Relaxed structures from a DFT study of an N vacancy near the interface of SiO2 on GaN(1-100)

They can include metastable forms and reference structures, such as a clean host or a free molecule. Learned potentials proposed many of the starting structures, and made any amorphous part.

A periodic cell (Ga80H4N79O70Si35, charge +3), relaxed in HSE06:
268
Lattice="12.7344 0 0 0 10.3688 0 -0.7418 0.9081 25.2844" pbc="T T T"
N 10.896 4.695 0.416
Ga 10.906 2.724 0.573
N 4.581 4.828 0.622
Ga 10.936 7.936 0.628
Ga 1.398 8.044 0.586
N 10.857 9.886 0.64
N 1.466 10.03 0.597
Ga 1.409 2.79 0.659
N 7.713 4.604 0.692
N 1.401 4.744 0.653
Ga 7.739 8.016 0.674
Ga 4.599 2.874 0.779
Ga 4.556 8.054 0.782
N 4.625 10.005 0.82
Ga 7.731 2.692 0.916
N 7.7 9.981 0.897
Ga 12.482 5.428 1.417
Ga 12.523 0.237 1.46
Ga 9.333 5.362 1.5
Ga 2.981 5.481 1.548
N 12.516 2.187 1.565
Ga 6.175 5.423 1.625
N 9.348 7.308 1.619
N 12.552 7.374 1.585
Ga 9.348 0.209 1.692
Ga 2.992 0.278 1.662
N 2.984 2.228 1.672
N 9.406 2.152 1.715
N 2.922 7.418 1.669
N 6.163 7.365 1.679
Ga 6.15 0.265 1.814
N 6.116 2.202 1.826
N 12.51 4.79 3.338
Ga 12.514 2.823 3.383
N 2.991 4.808 3.414
N 9.335 4.772 3.402
Ga 9.344 7.978 3.433
Ga 12.535 8.017 3.395
N 12.53 9.977 3.371
Ga 2.98 2.85 3.473
Ga 9.365 2.818 3.492
N 6.158 4.804 3.491
Ga 2.954 8.033 3.474
Ga 6.163 8.004 3.496
N 9.353 9.933 3.517
N 2.971 9.987 3.493
Ga 6.153 2.854 3.584
N 6.152 9.951 3.604
Ga 1.383 5.439 4.239
Ga 10.922 5.429 4.25
Ga 10.961 0.234 4.338
Ga 1.359 0.26 4.329
Ga 7.77 0.234 4.429
Ga 4.547 0.255 4.434
N 1.359 2.216 4.374
N 7.779 2.194 4.449
N 10.965 2.192 4.405
Ga 7.766 5.43 4.367
Ga 4.559 5.451 4.374
N 1.357 7.381 4.413
N 4.544 7.394 4.422
N 7.768 7.372 4.418
N 10.961 7.37 4.388
N 4.54 2.209 4.456
Ga 1.384 2.83 6.188
Ga 10.926 2.824 6.209
N 1.389 4.796 6.177
N 4.56 4.809 6.239
N 7.773 4.799 6.237
N 10.927 4.79 6.194
Ga 4.565 8.036 6.24
Ga 7.749 8.027 6.232
Ga 10.914 8.045 6.195
Ga 1.416 8.054 6.215
N 1.382 9.991 6.204
N 10.941 9.98 6.213
Ga 7.762 2.842 6.253
Ga 4.563 2.854 6.253
N 4.549 9.984 6.271
N 7.762 9.976 6.274
Ga 12.528 5.584 6.717
Ga 2.964 0.264 7.146
Ga 9.352 0.256 7.143
N 12.521 2.198 7.137
Ga 6.169 5.445 7.128
Ga 2.974 5.468 7.114
Ga 9.347 5.454 7.138
Ga -0.205 10.558 7.103
Ga 6.154 10.621 7.149
N 2.95 2.221 7.15
N 6.165 2.211 7.166
N 9.363 2.215 7.19
N -0.196 7.401 7.203
N 2.961 7.407 7.2
N 6.153 7.392 7.172
N 9.366 7.392 7.16
Ga -0.23 2.356 8.986
Ga 2.974 2.834 8.963
Ga 6.165 2.84 8.986
Ga 9.328 2.832 9.017
N 2.949 4.808 8.962
N 6.17 4.798 8.981
N 9.363 4.796 9.001
Ga 6.148 8.039 8.999
Ga 3.002 8.074 9.027
Ga 9.338 8.051 8.967
N -0.207 9.997 8.998
N 2.968 10.001 8.988
N 6.147 9.985 8.985
N 9.343 9.99 8.989
Ga -0.174 8.021 9.063
N 1.387 2.182 9.885
N 4.563 2.21 9.875
Ga 4.609 5.461 9.887
N 7.769 7.369 9.871
Ga 4.566 10.616 9.919
Ga 7.725 10.642 9.888
Ga 10.903 10.559 9.95
N 7.743 2.232 9.96
N 10.918 2.208 9.967
Ga 7.711 5.422 9.953
N 4.552 7.404 9.983
N 10.954 7.393 9.979
Ga 1.419 10.531 9.979
Ga 1.716 5.62 10.109
N 1.418 7.465 10.092
Ga 10.572 5.564 10.199
Ga 1.369 2.869 11.674
Ga 4.553 2.857 11.685
N 1.333 4.839 11.73
N 4.543 4.823 11.684
Ga 7.77 8.054 11.665
N 4.531 9.976 11.73
N 7.722 9.996 11.679
Ga 7.701 2.845 11.833
Ga 10.934 2.847 11.828
N 7.784 4.793 11.807
N 1.384 9.952 11.797
N 10.944 9.973 11.76
N 10.892 4.803 11.863
Ga 4.578 8.046 11.863
Ga 10.967 8.042 11.852
Ga 1.425 8.059 12.133
N 2.946 2.242 12.527
N -0.17 2.167 12.626
N 6.248 7.346 12.611
Ga 9.303 10.601 12.629
N 6.085 2.155 12.726
N 9.327 2.164 12.657
Ga 3.024 5.436 12.74
Ga 6.137 5.398 12.676
N 9.318 7.431 12.668
Ga -0.205 10.573 12.74
Ga 6.133 10.561 12.685
Ga -0.221 5.403 12.813
Ga 2.981 10.635 12.75
Ga 9.281 5.461 12.918
N -0.24 7.341 12.942
N 3.096 7.386 13.121
H 9.354 2.434 13.643
Si 2.88 2.852 14.189
O 2.821 4.437 14.179
O 5.959 4.416 14.177
O 6.093 9.541 14.186
O 9.147 9.787 14.209
H 2.904 10.276 14.225
Si 0.026 2.762 14.285
O -0.18 4.343 14.264
Si 6.365 7.974 14.271
Si 9.207 8.198 14.292
O -0.215 9.618 14.284
Si 5.754 2.844 14.351
O 9.473 5.018 14.636
Si 12.148 8.093 14.578
O 1.495 2.27 14.779
O 4.267 2.357 14.817
O 5.205 7.068 14.928
Si 3.64 7.502 14.948
O 7.821 7.597 14.891
O 10.598 7.769 14.95
O 11.621 1.925 15.045
O 6.675 2.155 15.432
O 3.718 8.937 15.704
O 0.158 7.382 15.792
O 2.845 6.453 15.856
Si 9.357 4.69 16.222
O 7.891 4.118 16.522
Si 11.352 2.259 16.615
O 10.386 3.519 16.615
Si 7.268 2.681 16.847
O 8.249 1.459 17.129
O 0.036 2.665 17.244
O 9.615 5.868 17.276
Si 3.903 9.174 17.33
O 10.758 0.988 17.391
Si 0.099 7.586 17.427
Si 2.788 6.408 17.504
O 0.404 9.161 17.595
O 2.789 10.294 17.661
O 1.248 6.578 17.952
O 3.635 7.705 17.964
O 5.29 9.63 18.035
O 6.288 2.924 18.078
Si 9.349 1.042 18.198
O 3.429 5.086 18.153
O 11.475 7.287 18.209
Si 1.441 9.988 18.508
Si 10.117 6.535 18.66
Si 0.435 2.496 18.807
O 9.007 9.992 18.792
O 0.818 0.964 19.089
O 1.641 3.47 19.083
O 8.931 7.494 19.165
O 9.415 2.204 19.318
Si 3.103 4.011 19.338
O 4.146 2.795 19.381
Si 5.727 2.545 19.539
Si 5.632 9.842 19.638
O 11.936 2.934 19.725
O 1.845 8.996 19.687
O 6.042 1.012 19.873
O 10.445 5.588 19.948
Si 8.544 8.887 19.858
O 6.935 8.97 20.076
Si 10.599 2.375 20.414
O 4.31 9.553 20.545
O 6.381 3.415 20.741
O 3.127 4.664 20.803
Si 2.919 8.762 20.849
O 3.311 7.22 20.91
O 10.913 0.899 20.953
O 8.17 5.311 21.163
O 5.481 5.818 21.223
O 9.424 9.099 21.216
Si 9.766 5.053 21.325
O 10.092 3.473 21.476
Si 6.69 4.783 21.534
Si 3.882 5.873 21.515
O 12.057 8.966 21.777
Si 10.721 9.901 21.783
O 2.063 9.129 22.157
O 10.345 5.732 22.716
Si 0.58 9.266 22.784
O 3.496 5.777 23.1
O 0.313 10.851 23.118
O 6.702 4.684 23.165
O 10.532 10.409 23.305
O 2.631 0.88 23.845
O 8.218 11.03 23.827
O 5.431 11.055 23.887
O 8.276 6.615 23.969
Si 9.881 6.455 24.087
O 5.634 6.83 24.148
Si 1.098 1.279 24.241
Si 6.901 5.859 24.236
O 0.546 8.409 24.155
Si 9.751 1.027 24.266
Si 4.043 6.614 24.348
O 10.097 2.587 24.364
O 0.788 2.838 24.358
O 10.464 7.9 24.378
H 7.053 8.728 24.449
Si 6.864 1.16 24.527
Si 4.036 1.292 24.483
O 4.085 2.883 24.538
O 3.462 8.081 24.525
O 6.955 2.731 24.65
H 0.692 5.985 24.97

A periodic cell (Ga80H4N79O70Si35, charge +2, net moment 1 μB), relaxed in HSE06:
268
Lattice="12.7344 0 0 0 10.3688 0 -0.7418 0.9081 25.2844" pbc="T T T"
N 10.897 4.697 0.421
Ga 10.907 2.725 0.584
N 4.578 4.83 0.63
Ga 10.936 7.935 0.64
Ga 1.397 8.044 0.594
N 10.856 9.886 0.646
N 1.465 10.031 0.603
Ga 1.408 2.791 0.674
N 7.716 4.605 0.7
N 1.4 4.744 0.665
Ga 7.74 8.015 0.686
Ga 4.597 2.875 0.792
Ga 4.555 8.054 0.793
N 4.624 10.006 0.828
Ga 7.733 2.692 0.929
N 7.7 9.982 0.905
Ga 12.483 5.426 1.442
Ga 12.523 0.237 1.476
Ga 9.338 5.362 1.521
N 12.515 2.187 1.573
Ga 6.174 5.423 1.637
Ga 2.977 5.48 1.571
N 9.347 7.308 1.625
N 12.553 7.375 1.59
Ga 9.349 0.209 1.706
Ga 2.99 0.278 1.676
N 2.984 2.229 1.681
N 9.406 2.153 1.722
N 2.922 7.419 1.673
N 6.163 7.366 1.685
Ga 6.15 0.265 1.825
N 6.116 2.203 1.832
N 12.509 4.788 3.347
Ga 12.514 2.822 3.397
N 2.982 4.809 3.429
N 9.346 4.773 3.416
Ga 9.348 7.974 3.447
Ga 12.535 8.013 3.408
N 12.53 9.975 3.376
Ga 9.369 2.819 3.505
Ga 2.976 2.851 3.487
N 6.158 4.802 3.495
Ga 2.95 8.029 3.486
Ga 6.162 8.001 3.508
N 9.354 9.931 3.523
N 2.969 9.985 3.499
Ga 6.153 2.853 3.595
N 6.152 9.949 3.61
Ga 1.357 0.254 4.348
Ga 1.368 5.437 4.283
Ga 10.938 5.427 4.294
Ga 7.771 0.23 4.439
Ga 10.963 0.228 4.357
Ga 4.545 0.25 4.444
N 1.359 2.211 4.379
N 10.965 2.187 4.411
Ga 4.556 5.447 4.386
Ga 7.769 5.426 4.377
N 1.358 7.382 4.415
N 4.543 7.391 4.425
N 7.767 7.369 4.421
N 10.961 7.37 4.391
N 4.54 2.206 4.459
N 7.779 2.19 4.45
Ga 1.381 2.831 6.199
Ga 10.929 2.825 6.219
N 1.38 4.793 6.189
N 4.561 4.803 6.242
N 7.771 4.792 6.238
N 10.936 4.788 6.206
Ga 1.399 8.038 6.229
Ga 7.753 8.019 6.242
Ga 10.932 8.028 6.21
N 1.375 9.984 6.211
N 10.948 9.972 6.221
Ga 4.561 2.847 6.262
Ga 7.764 2.836 6.26
Ga 4.559 8.028 6.251
N 4.548 9.976 6.274
N 7.762 9.969 6.276
Ga 12.53 5.509 6.922
N 2.951 2.208 7.15
N 12.521 2.201 7.146
Ga 6.169 5.437 7.14
Ga 9.35 5.441 7.144
Ga 2.969 5.454 7.123
Ga -0.204 10.576 7.132
Ga 9.357 10.613 7.149
N 6.165 2.204 7.168
N 9.361 2.204 7.188
N -0.196 7.39 7.208
N 2.958 7.397 7.202
N 6.152 7.386 7.171
N 9.368 7.383 7.16
Ga 2.959 10.62 7.153
Ga 6.153 10.614 7.155
Ga -0.229 2.571 8.985
Ga 2.973 2.834 8.963
Ga 6.165 2.841 8.989
Ga 9.33 2.831 9.017
N 2.946 4.801 8.964
N 6.171 4.797 8.988
N 9.364 4.79 8.999
Ga 6.147 8.028 9.002
Ga 9.351 8.035 8.976
Ga 2.983 8.051 9.04
N -0.206 9.979 8.995
N 2.961 9.987 8.991
N 6.147 9.976 8.985
N 9.351 9.982 8.991
Ga -0.175 8.02 9.061
N 1.379 2.186 9.874
N 4.564 2.199 9.871
Ga 4.584 5.454 9.884
N 7.769 7.365 9.866
Ga 4.56 10.605 9.915
Ga 7.73 10.633 9.882
Ga 10.926 10.578 9.929
N 7.743 2.223 9.957
N 10.924 2.21 9.957
Ga 7.739 5.417 9.95
Ga 1.538 5.542 10.003
N 4.551 7.399 9.981
N 10.957 7.38 9.966
Ga 1.398 10.55 9.958
Ga 10.747 5.491 10.085
N 1.407 7.434 10.085
Ga 1.371 2.869 11.664
Ga 4.554 2.851 11.678
N 1.342 4.834 11.72
N 4.552 4.812 11.68
Ga 7.771 8.047 11.656
N 4.532 9.969 11.729
N 7.722 9.989 11.675
N 10.946 9.963 11.741
Ga 7.706 2.839 11.827
Ga 10.938 2.846 11.814
N 7.786 4.785 11.803
N 10.903 4.798 11.834
Ga 10.963 8.024 11.821
N 1.384 9.941 11.777
Ga 4.578 8.037 11.855
Ga 1.421 8.036 12.084
N 2.947 2.233 12.52
N -0.167 2.155 12.62
N 9.333 2.155 12.65
N 6.249 7.34 12.607
Ga 9.313 10.591 12.612
N 6.088 2.148 12.725
Ga 3.007 5.427 12.693
Ga 6.141 5.389 12.665
N 9.32 7.428 12.658
Ga -0.204 10.558 12.719
Ga 2.972 10.624 12.735
Ga 6.134 10.554 12.677
Ga -0.216 5.388 12.79
Ga 9.305 5.455 12.869
N -0.241 7.331 12.926
N 3.097 7.377 13.108
H 9.359 2.423 13.635
Si 2.884 2.856 14.174
O 2.837 4.441 14.156
O 5.97 4.411 14.175
O 6.094 9.536 14.183
O 9.154 9.78 14.197
H 2.89 10.275 14.212
Si 0.031 2.758 14.27
Si 5.754 2.842 14.343
O -0.183 4.338 14.255
Si 6.368 7.968 14.262
Si 9.211 8.19 14.275
O -0.221 9.614 14.273
O 9.472 5.032 14.611
Si 12.149 8.085 14.552
O 1.501 2.28 14.777
O 4.267 2.359 14.813
O 5.206 7.067 14.926
Si 3.637 7.491 14.92
O 7.824 7.597 14.886
O 10.601 7.762 14.941
O 11.633 1.926 15.049
O 6.667 2.156 15.438
O 3.709 8.925 15.69
O 2.847 6.448 15.846
O 0.159 7.384 15.777
Si 9.356 4.706 16.192
O 7.891 4.132 16.505
Si 11.356 2.28 16.608
O 10.382 3.533 16.599
Si 7.266 2.7 16.839
O 8.245 1.48 17.14
O 0.031 2.695 17.252
O 9.61 5.874 17.264
Si 3.901 9.169 17.309
O 10.761 1.013 17.396
Si 0.098 7.586 17.407
Si 2.787 6.41 17.488
O 0.402 9.16 17.59
O 2.79 10.292 17.648
O 1.248 6.581 17.94
O 3.634 7.705 17.958
O 5.286 9.63 18.02
O 6.293 2.956 18.077
O 3.426 5.091 18.149
Si 9.353 1.066 18.199
O 11.477 7.285 18.198
Si 1.442 9.989 18.495
Si 10.115 6.541 18.645
Si 0.436 2.503 18.807
O 9.016 10.014 18.795
O 0.819 0.967 19.072
O 1.646 3.47 19.095
O 8.936 7.511 19.152
O 9.42 2.224 19.324
Si 3.104 4.024 19.339
O 4.151 2.81 19.388
Si 5.734 2.561 19.533
Si 5.632 9.852 19.62
O 11.947 2.937 19.742
O 1.848 9.004 19.681
O 6.045 1.023 19.85
Si 8.549 8.901 19.85
O 10.438 5.601 19.943
O 6.938 8.984 20.061
Si 10.602 2.388 20.422
O 4.313 9.569 20.535
O 6.386 3.421 20.745
O 3.124 4.684 20.802
Si 2.922 8.778 20.845
O 3.321 7.238 20.92
O 10.907 0.91 20.96
O 8.169 5.322 21.164
O 5.482 5.821 21.229
O 9.425 9.106 21.212
Si 9.767 5.068 21.325
O 10.097 3.489 21.48
Si 6.693 4.788 21.541
Si 3.884 5.886 21.522
O 12.058 8.979 21.779
Si 10.718 9.909 21.788
O 2.062 9.149 22.15
O 10.345 5.747 22.716
Si 0.582 9.28 22.787
O 3.494 5.785 23.105
O 0.312 10.864 23.123
O 6.706 4.684 23.17
O 10.528 10.414 23.309
O 8.216 11.034 23.834
O 2.631 0.885 23.853
O 5.43 11.06 23.894
O 8.277 6.613 23.97
Si 9.882 6.459 24.097
Si 6.903 5.857 24.247
O 5.634 6.824 24.151
O 0.552 8.422 24.155
Si 9.749 1.029 24.277
Si 1.098 1.284 24.254
O 10.095 2.59 24.37
O 0.789 2.844 24.368
Si 4.042 6.615 24.359
O 10.459 7.907 24.381
Si 6.863 1.163 24.539
Si 4.034 1.295 24.495
O 4.083 2.886 24.546
O 3.469 8.086 24.528
H 7.049 8.729 24.458
O 6.954 2.733 24.659
H 0.691 5.986 24.983

A periodic cell (Ga80H4N79O70Si35, charge +1), relaxed in HSE06:
268
Lattice="12.7344 0 0 0 10.3688 0 -0.7418 0.9081 25.2844" pbc="T T T"
N 10.897 4.7 0.426
Ga 10.907 2.727 0.595
N 4.575 4.833 0.639
Ga 1.395 8.044 0.603
N 1.464 10.034 0.609
Ga 1.406 2.793 0.689
N 7.718 4.608 0.709
N 1.397 4.746 0.678
Ga 10.935 7.935 0.653
Ga 7.74 8.016 0.698
N 10.855 9.887 0.651
Ga 4.595 2.877 0.805
Ga 4.553 8.054 0.804
N 4.622 10.008 0.835
Ga 7.733 2.694 0.942
N 7.699 9.984 0.912
Ga 12.521 0.238 1.492
Ga 9.342 5.362 1.543
Ga 12.483 5.425 1.466
N 12.513 2.188 1.58
Ga 6.173 5.424 1.649
Ga 2.971 5.479 1.593
N 9.347 7.31 1.633
N 12.552 7.376 1.595
Ga 9.349 0.21 1.719
Ga 2.987 0.28 1.69
N 2.983 2.231 1.69
N 9.406 2.155 1.73
N 2.92 7.42 1.679
N 6.161 7.367 1.691
Ga 6.148 0.266 1.835
N 6.114 2.204 1.838
Ga 12.512 2.823 3.412
N 2.972 4.811 3.444
N 9.354 4.775 3.43
N 12.507 4.787 3.358
Ga 12.534 8.01 3.421
N 12.529 9.974 3.38
Ga 9.372 2.821 3.517
Ga 2.97 2.853 3.501
N 6.156 4.802 3.499
Ga 2.945 8.026 3.499
Ga 6.16 7.999 3.52
Ga 9.351 7.972 3.462
N 9.354 9.93 3.529
N 2.966 9.983 3.505
Ga 6.151 2.852 3.605
N 6.15 9.949 3.614
Ga 1.353 5.434 4.328
Ga 10.95 5.424 4.339
Ga 7.771 0.229 4.449
Ga 10.964 0.224 4.375
Ga 1.354 0.25 4.365
N 1.357 2.208 4.385
N 10.964 2.184 4.417
Ga 4.552 5.444 4.398
Ga 7.771 5.424 4.388
N 1.356 7.382 4.42
N 4.541 7.389 4.428
N 7.766 7.367 4.424
N 10.961 7.37 4.396
Ga 4.542 0.249 4.454
N 4.539 2.204 4.461
N 7.777 2.189 4.451
Ga 1.373 2.835 6.212
Ga 10.933 2.83 6.231
N 1.366 4.793 6.207
N 4.56 4.799 6.244
N 7.768 4.788 6.238
N 10.948 4.789 6.224
Ga 1.379 8.023 6.245
Ga 10.95 8.013 6.228
N 1.365 9.979 6.218
N 10.955 9.967 6.228
Ga 4.557 2.843 6.269
Ga 7.765 2.832 6.266
Ga 4.552 8.023 6.26
Ga 7.756 8.014 6.252
N 4.546 9.972 6.276
N 7.761 9.965 6.278
N 2.951 2.2 7.148
Ga -0.206 5.439 7.116
Ga 2.961 5.444 7.131
Ga 6.168 5.432 7.148
Ga 9.355 5.432 7.15
N 6.164 2.2 7.167
N 9.359 2.196 7.185
N 12.52 2.214 7.16
N -0.198 7.371 7.218
N 2.954 7.391 7.201
N 6.15 7.382 7.168
N 9.368 7.378 7.158
Ga -0.206 10.605 7.153
Ga 2.951 10.613 7.159
Ga 6.152 10.61 7.159
Ga 9.362 10.607 7.154
Ga -0.229 2.797 8.979
Ga 2.965 2.838 8.963
Ga 6.165 2.842 8.991
Ga 9.335 2.834 9.015
N 2.935 4.799 8.966
N 6.171 4.798 8.992
N 9.373 4.788 8.996
Ga 2.961 8.033 9.049
Ga 6.144 8.021 9.002
Ga 9.366 8.022 8.982
N -0.206 9.976 8.99
N 2.952 9.979 8.992
N 6.145 9.97 8.984
N 9.357 9.977 8.991
Ga -0.178 8.03 9.057
N 1.362 2.201 9.857
N 4.562 2.193 9.865
N 10.937 2.222 9.94
Ga 4.56 5.448 9.876
Ga 7.764 5.412 9.942
Ga 1.385 5.473 9.91
N 7.769 7.362 9.859
N 10.964 7.361 9.948
Ga 1.38 10.581 9.938
Ga 4.553 10.598 9.908
Ga 7.735 10.628 9.874
Ga 10.943 10.608 9.911
N 7.742 2.218 9.952
Ga 10.899 5.427 9.979
N 4.546 7.395 9.976
N 1.392 7.401 10.07
Ga 1.37 2.871 11.646
Ga 7.772 8.041 11.645
Ga 4.553 2.847 11.668
N 1.341 4.834 11.695
N 4.556 4.805 11.671
N 4.531 9.964 11.724
N 7.721 9.985 11.669
N 10.948 9.957 11.72
Ga 7.71 2.836 11.818
Ga 10.941 2.849 11.791
N 7.789 4.779 11.796
N 10.914 4.797 11.798
Ga 4.575 8.031 11.845
Ga 10.962 8.009 11.784
N 1.383 9.935 11.755
Ga 1.413 8.019 12.034
N 2.944 2.228 12.509
N -0.168 2.147 12.61
N 9.338 2.15 12.637
Ga 2.987 5.42 12.646
N 6.249 7.336 12.599
N 9.322 7.425 12.642
Ga 9.321 10.584 12.592
N 6.089 2.144 12.722
Ga 6.143 5.382 12.651
Ga -0.203 10.548 12.696
Ga 6.133 10.549 12.667
Ga 2.963 10.617 12.718
Ga -0.214 5.377 12.76
Ga 9.331 5.45 12.824
N -0.242 7.326 12.907
N 3.096 7.371 13.093
H 9.368 2.416 13.622
O 2.841 4.447 14.129
Si 0.032 2.758 14.249
Si 2.881 2.863 14.154
O -0.188 4.337 14.241
O 5.978 4.409 14.17
Si 6.37 7.965 14.249
O 6.095 9.533 14.178
O 9.159 9.775 14.182
H 2.881 10.277 14.198
Si 5.75 2.841 14.333
Si 9.215 8.184 14.255
O -0.225 9.613 14.26
Si 12.149 8.08 14.523
O 9.479 5.043 14.587
O 1.502 2.29 14.771
O 4.261 2.365 14.805
O 5.207 7.07 14.922
Si 3.633 7.482 14.891
O 7.827 7.597 14.876
O 10.603 7.758 14.93
O 11.642 1.93 15.05
O 6.648 2.157 15.446
O 3.696 8.914 15.677
O 2.849 6.443 15.833
O 0.16 7.386 15.758
Si 9.362 4.718 16.163
O 7.899 4.139 16.479
Si 11.364 2.298 16.599
O 10.389 3.551 16.591
Si 7.267 2.715 16.828
O 8.249 1.497 17.138
O 0.035 2.712 17.258
O 9.6 5.878 17.254
Si 3.897 9.16 17.29
O 10.768 1.036 17.399
Si 0.096 7.582 17.383
Si 2.785 6.408 17.469
O 0.4 9.156 17.585
O 2.789 10.286 17.642
O 1.245 6.579 17.923
O 3.63 7.7 17.951
O 5.282 9.625 18.006
O 6.314 2.984 18.083
O 3.417 5.089 18.141
Si 9.358 1.085 18.194
O 11.479 7.28 18.184
Si 1.441 9.982 18.486
Si 10.112 6.545 18.63
Si 0.439 2.5 18.808
O 9.021 10.032 18.793
O 0.815 0.961 19.063
O 1.655 3.455 19.111
O 8.94 7.525 19.139
O 9.422 2.239 19.325
Si 3.107 4.031 19.338
O 4.165 2.828 19.391
Si 5.747 2.573 19.529
Si 5.63 9.858 19.602
O 11.955 2.937 19.75
O 1.849 9.001 19.676
O 6.048 1.029 19.827
Si 8.552 8.913 19.84
O 10.431 5.613 19.937
O 6.939 8.994 20.047
Si 10.604 2.397 20.424
O 4.313 9.583 20.523
O 6.397 3.418 20.754
O 3.12 4.702 20.797
Si 2.924 8.789 20.842
O 3.335 7.253 20.934
O 10.901 0.919 20.964
O 8.169 5.329 21.166
O 5.483 5.817 21.233
O 9.425 9.113 21.206
Si 9.768 5.082 21.326
O 10.102 3.503 21.48
Si 3.886 5.893 21.53
Si 6.696 4.788 21.55
O 12.058 8.992 21.781
Si 10.715 9.917 21.791
O 2.06 9.166 22.143
O 10.345 5.76 22.717
Si 0.582 9.294 22.791
O 3.492 5.788 23.11
O 0.311 10.877 23.127
O 6.711 4.684 23.176
O 10.522 10.421 23.31
O 8.213 11.04 23.839
O 2.629 0.89 23.859
O 5.428 11.067 23.901
O 8.276 6.611 23.97
Si 9.881 6.462 24.107
O 5.633 6.817 24.152
O 0.556 8.434 24.155
Si 9.746 1.032 24.288
Si 1.096 1.289 24.266
Si 6.905 5.856 24.259
O 10.092 2.593 24.376
O 0.789 2.85 24.377
Si 4.041 6.615 24.37
O 10.453 7.914 24.385
Si 4.031 1.299 24.507
O 3.474 8.09 24.531
H 7.044 8.729 24.47
Si 6.861 1.166 24.55
O 4.078 2.89 24.554
O 6.95 2.737 24.668
H 0.688 5.988 24.997
